When the initial uptake of Mo(CO)6 after the inhibitor iodoethane (100 Pa; a full layer wherever it stays) on adsorbate-free W(110) against non-crystalline Si3N4 with 4.3 NH2 and 4.3 NH per square nanometre (under 10 Pa of precursor) is calculated with transition-state theory on optB88-vdW//r2SCAN+rVV10 (no better than guessing on published processes) (remark: r2SCAN+rVV10 missed its lab check on sticking probabilities; first steps on ideal surfaces, not a film's selectivity; one patch of a glass that a learned potential made; the limits are for a further step that takes 1 s or no time; the slab has a lower form; this approach missed its lab check on selectivity; uptake on W(110) is rough), the lower bound on the uptake rate on W(110) relative to that on Si3N4 at 350 °C, as log10 is -2.2 and the upper bound of log_10(r_W(110)/r_Si3N4), r = uptake rate, at 350 °C is 0.5.